Within Pollmann-Büttner model on r2SCAN, with the ions' screening, HgIn2S4 (mercury indium sulfide) (Fd-3m) is found to have a binding energy of the direct exciton including lattice screening of 0.004 eV and a direct exciton radius including ionic screening of 97.9 Å.

12R-lead iodide was studied in Pollmann-Büttner model on r2SCAN+rVV10, with the ions' screening, where its binding energy of the direct exciton including lattice screening equals 0.0586 eV and its direct exciton radius including ionic screening equals 12.1 Å.

Within Pollmann-Büttner model on r2SCAN, with the ions' screening, Ba2ZnSe3 (Pnma) is found to have a binding energy of the direct exciton including lattice screening of 0.0422 eV and a direct exciton radius including ionic screening of 15.0 Å.

Within Pollmann-Büttner model on r2SCAN+rVV10, with the ions' screening, RbTl3I4 (Pm-3m) is found to have a binding energy of the direct exciton including lattice screening of 0.0499 eV and a direct exciton radius including ionic screening of 15.9 Å.